Simulation summary

Fe$_{3}$Ni$_{3}$Sb$_{4}$ (C2/m) was studied in r²SCAN+rVV10 (remark: the magnetic order is undecided), where its magnetic moment equals 0.80 μB per atom.